Computed values

Calculations on Ag2PoBr8 [C2/m] with r²SCAN+rVV10 yield a mean Bader charge (Ag) of 0.51 e, a mean Bader charge (Po) of 1.64 e and a mean Bader charge (Br) of -0.33 e.